First-principles data

Formula  Symmetry  Theory  Remark  Result
BN on BiOBr  -  r²SCAN+rVV10 with HSE06 band edges  -  electron barrier from the bottom layer into the top layer 3.83 eV
Cu(100) [Fm-3m] on top of BaCu2O2(001) [I41/amd]  -  r²SCAN+rVV10 with HSE06 band edges  this method failed a lab check: a barrier's change between two metals on one substrate  n-SBH 0.987 eV; p-SBH 1.60 eV
InAl3Sb4  No. 215  HSE06 with spin-orbit coupling where it matters, over all directions  -  CBM effective mass 0.30 mₑ
SrTiO3(100) [Pm-3m] covered by ZrTe3(001) [P21/m]  -  r²SCAN+rVV10  -  smallest cross-interface atomic separation 3.22 angstrom; interfacial dipole shift -0.467 eV